Simulation summary

[rev-vdW-DF2] SiH4 adsorbed on Si-terminated TaSi2(10-12) (remark: this method missed its lab check; some starts fell apart, so it may be short-lived): adsorption energy ΔE_ads (exothermic negative) = -0.81 eV
[r2SCAN+rVV10] SiH3(NEt2) adsorbed on bare Si(100), with buckled dimers (p(2×2)), coverage 0.85 per nm², intact (remark: this method missed its lab check; at best metastable, as a reacted form is lower in r2SCAN+rVV10): adsorbate binding energy E_b (more negative = stronger binding) = -1.72 eV
[RPBE-D3//r2SCAN+rVV10] bis(N,N'-diisopropylacetamidinato)iron adsorbed on hydroxylated α-Al2O3(0001), with 15.3 bridging OH per nm², coverage 0.73 per nm², intact (remark: not checked against measurements): adsorbate binding energy E_b (more negative = stronger binding) = -1.30 eV
[vdW-DF2] Zr(NEtMe)4 adsorbed on bare Pt(111), coverage 0.60 per nm², intact (remark: the same calculation in r2SCAN+rVV10 missed its lab check): adsorbate binding energy E_b (more negative = stronger binding) = -2.49 eV
[r2SCAN+rVV10] Si(OEt)4 adsorbed on fluorinated monoclinic HfO2(-111), with 18.3 F per nm², coverage 0.76 per nm², intact (remark: not checked against measurements; the surface is metastable, as it has a lower form; a bond of the surface opens): adsorbate binding energy E_b (more negative = stronger binding) = -1.85 eV
[RPBE//rev-vdW-DF2] HCN adsorbed on Ru(0001) precovered with 5.9 N per nm², 1.02 nm² cell (remark: the same calculation in rev-vdW-DF2 missed its lab check on clean surfaces): adsorption energy ΔE_ads (exothermic negative) = -0.37 eV, change in adsorption energy relative to the clean surface (positive = weaker binding) = 0.84 eV
[ωB97M-V//r2SCAN+rVV10] SiH(NMe2)3 adsorbed on bare Si0.5Ge0.5(100), with buckled dimers (p(2×2)), coverage 0.82 per nm², intact (remark: the same calculation in r2SCAN+rVV10 missed its lab check; one random arrangement of the alloy): adsorbate binding energy E_b (more negative = stronger binding) = -2.05 eV
[rev-vdW-DF2] N₂ adsorbed at the Ni-terminated (100) face of δ-Ni₂Si, with axes b < a < c (remark: this method missed its lab check): adsorption energy ΔE_ads (exothermic negative) = -0.91 eV, formation energy ΔE_f with respect to gaseous NH₃ and H₂ = 0.78 eV
[r2SCAN+rVV10//rev-vdW-DF2] SiH2F2 adsorbed on Si-terminated ZrSi2(021) (axes c < a < b) (remark: the same calculation in rev-vdW-DF2 missed its lab check): adsorption energy ΔE_ads (exothermic negative) = -0.37 eV, E_form (ref. HF(g), SiH₄(g), H₂(g)) = -2.98 eV
[vdW-DF2] TiCl4 adsorbed on bare cubic TaN(100), distorted, coverage 0.65 per nm², intact (remark: the same calculation in r2SCAN+rVV10 missed its lab check; the clean slab has a lower form in this method; the thin slab distorts; the surface is metastable, as it has a lower form): adsorbate binding energy E_b (more negative = stronger binding) = -3.70 eV
[r2SCAN+rVV10] atomic O adsorbed on fluorinated wurtzite ZnO(10-10), with 11.9 F per nm², coverage 0.75 per nm² (remark: not checked against measurements; the surface is metastable, as it has a lower form; a bond of the surface opens): adsorbate binding energy E_b (more negative = stronger binding) = -2.10 eV, E_ad referenced to 0.5 O₂ = 0.73 eV
[RPBE//rev-vdW-DF2] Al(N(CH3)2)3 adsorbed on Al-terminated θ-CuAl2(001) (remark: the same calculation in rev-vdW-DF2 missed its lab check): adsorption energy ΔE_ads (exothermic negative) = -1.07 eV, formation energy referenced to solid Al and gas-phase CH₄, NH₃ and H₂ = 5.38 eV
[r2SCAN+rVV10//rev-vdW-DF2] H2 adsorbed on Mo(110) precovered with 2.3 (Cp) per nm², 1.75 nm² cell (remark: the same calculation in rev-vdW-DF2 missed its lab check on clean surfaces; an adsorbed state may be short-lived): adsorption energy ΔE_ads (exothermic negative) = -0.52 eV
[HSE06-D3//r2SCAN+rVV10] Sb(OEt)3 adsorbed on α-cristobalite SiO2(101) with 4.9 single silanols per nm², coverage 0.61 per nm², intact (remark: the same calculation in r2SCAN+rVV10 missed its lab check): adsorbate binding energy E_b (more negative = stronger binding) = -1.41 eV
[rev-vdW-DF2//r2SCAN+rVV10] AlMe2(OiPr) adsorbed on β-Si3N4(0001) with 6.0 OH and 6.0 NH per nm², coverage 0.67 per nm², intact (remark: not checked against measurements; counts from the monomer, though the vapour can be largely dimers; the surface is metastable, as it has a lower form): adsorbate binding energy E_b (more negative = stronger binding) = -1.51 eV
[rev-vdW-DF2] SiI2 adsorbed on Si-terminated MnP-type RhSi(011) (axes b < a < c) (remark: this method missed its lab check; some starts fell apart, so it may be short-lived): adsorption energy ΔE_ads (exothermic negative) = -3.05 eV, E_form (ref. HI(g), SiH₄(g), H₂(g)) = -3.14 eV
[r2SCAN+rVV10//rev-vdW-DF2] SiBr₂ adsorbed on the (110) facet of Mo₅Si₃ with Si as the terminating layer (remark: the same calculation in rev-vdW-DF2 missed its lab check): adsorption energy ΔE_ads (exothermic negative) = -2.96 eV, E_form (ref. HBr(g), SiH₄(g), H₂(g)) = -2.90 eV
[HSE06-D3//r2SCAN+rVV10] InMe3 adsorbed on Ge(100)-(2×1), with one Cl on each dimer atom, coverage 0.78 per nm², intact (remark: not checked against measurements; at best metastable, as a reacted form is lower in r2SCAN+rVV10): adsorbate binding energy E_b (more negative = stronger binding) = -0.47 eV
[RPBE-D3//r2SCAN+rVV10] trimethylaluminum (TMA) adsorbed on clean AlN(101̄0), coverage 1.08 per nm², intact (remark: not checked against measurements; counts from the monomer, though the vapour can be largely dimers; at best metastable, as a reacted form is lower in r2SCAN+rVV10): adsorbate binding energy E_b (more negative = stronger binding) = -2.70 eV
[rev-vdW-DF2] Hf(NEtMe)4 adsorbed on TiN(111), with a full layer of NH in the places of the next N, coverage 0.68 per nm², intact (remark: not checked against measurements; an idealized termination): adsorbate binding energy E_b (more negative = stronger binding) = -0.82 eV
[RPBE-D3//r2SCAN+rVV10] acetylacetone (enol) adsorbed on a free sheet of graphene, coverage 0.77 per nm², intact: adsorbate binding energy E_b (more negative = stronger binding) = -0.50 eV
[r2SCAN+rVV10] SiCl₄ on OH-terminated hexagonal La₂O₃(0001) with 10.0 OH per square nanometre, coverage 0.83 per nm², intact (remark: not checked against measurements; one of several forms of this termination; the surface is metastable, as it has a lower form; at best metastable, as a reacted form is lower in r2SCAN+rVV10; a bond of the surface opens): adsorbate binding energy E_b (more negative = stronger binding) = -2.57 eV
[r2SCAN+rVV10//rev-vdW-DF2] CH₄* on Si-terminated HfSi(210) (cell axes b < c < a) (remark: the same calculation in rev-vdW-DF2 missed its lab check): adsorption energy ΔE_ads (exothermic negative) = -0.36 eV
[r2SCAN+rVV10//rev-vdW-DF2] C₆H₆ adsorbate on Cu(111) (remark: the same calculation in rev-vdW-DF2 missed its lab check): adsorption energy ΔE_ads (exothermic negative) = -0.81 eV, formation energy ΔE_f with respect to gaseous CH₄ and H₂ = 6.46 eV